RPBE on r²SCAN geometries predicts that a Ca atom occupying a Mo lattice site (Ca_Mo) in MoSi2 (#139) (rich limits set by the pure elements or spontaneous vacancies, ignoring other compounds) (remark: not checked against measurements; may not be converged with the cell's size) has a heat of solution of bulk calcium at the Mo-rich limit of 4.46 eV and a heat of solution of bulk calcium at the Si-rich limit of 3.08 eV.

DFT-r2SCAN gives oxygen trapped by the ruthenium vacancy in RuTi (#221) (O next to 1 Ru and 4 Ti, including the vacancy's formation, O taken from H2O with release of H2, removed Ru referred to the pure element) (remark: not checked against measurements) a solution energy without ZPE correction of 1.25 eV and a solution energy E_sol including zero-point energy of 1.03 eV.

RPBE on r²SCAN geometries predicts that an extra Ge atom in amorphous WSi2 (relaxed from the largest voids, mean over sites) (remark: not checked against measurements; a learned potential made the glass) has a solution energy relative to bulk Ge of 1.11 eV.

optB86b-vdW on r²SCAN geometries predicts that a Mn atom occupying a N lattice site (Mn_N) in Nb4N3 (#139) (the lowest of the inequivalent sites) (remark: not checked against measurements) has a solution energy of Mn relative to bulk Mn and N2 of 6.15 eV.

DFT-r2SCAN predicts that interstitial V in ZrSi2 (Cmcm) (remark: not checked against measurements) has a solution energy of V relative to bulk V of 0.76 eV.

DFT-r2SCAN predicts that Bi on Si's site in Ni3Si (Pm-3m) (remark: not checked against measurements) has a dissolution energy of Bi with elemental bulk Bi and Si as reference states of 3.46 eV.

DFT-r2SCAN predicts that a Hf atom occupying an Al lattice site (Hf_Al) in Ni2Al3 (#164) (the lowest of the inequivalent sites) (remark: not checked against measurements) has a dissolution energy of Hf with elemental bulk Hf and Al as reference states of 1.05 eV.

PBEsol on rescaled r²SCAN geometries gives N at an interstitial site (N_i) in HfB2 (#191) (most stable site, N next to 2 B, N taken from N2 gas) (remark: not checked against measurements) a solution energy without ZPE correction of 3.51 eV and an energy of dissolution (r2SCAN ZPVE included) of 3.55 eV.

rev-vdW-DF2 on r²SCAN+rVV10 geometries predicts that one Kr atom in amorphous-phase GeS2 (at one cell's lowest site, centred 3.81 Å from the nearest atom of the undisturbed glass, closest contact Kr to S 3.82 Å) (remark: not checked against measurements; a learned potential made the glass) has an E_sol (vs. free gas, < 0 if bound) of -0.32 eV.

PBEsol on r²SCAN geometries gives an In atom occupying a C lattice site (In_C) in HfC (#225) (rich limits set by the pure elements or spontaneous vacancies, ignoring other compounds) (remark: not checked against measurements) a heat of solution of bulk indium at the Hf-rich limit of 5.15 eV and a heat of solution of bulk indium at the C-rich limit of 6.36 eV.

DFT-r2SCAN gives an Y atom occupying a Nb lattice site (Y_Nb) in NbSi2 (#180) (rich limits set by the pure elements or spontaneous vacancies, ignoring other compounds) (remark: not checked against measurements) a heat of solution of bulk yttrium at the Nb-rich limit of 1.90 eV and a heat of solution of bulk yttrium at the Si-rich limit of 0.30 eV.

DFT-r2SCAN gives a Ni atom occupying a Nb lattice site (Ni_Nb) in NbAl3 (#139) (remark: not checked against measurements) a dissolution energy of Ni with elemental bulk Ni and Nb as reference states of 1.65 eV.